First-principles data

| Crystal | System | Functional | Remark | Change in vacuum level on surface modification, aligned to the potential in the slab interior [eV] |
|---|---|---|---|---|
| hydroxylated monoclinic HfO2 (001) slab, 7.6 bridging OH per nm², 5.7 OH per nm² replaced by Cl | surface unit cell of 1.05 nm² | HSE06//r²SCAN+rVV10 | - | 1.45 |
| Si(111):Cl with one Cl on every top-layer Si atom, plus 3.5 adsorbed Cl per nm² | surface unit cell of 1.15 nm² | RPBE//r²SCAN+rVV10 | a rebuilt layer, which a real surface needn't reach; r2SCAN+rVV10 missed its lab check on level shifts | 0.22 |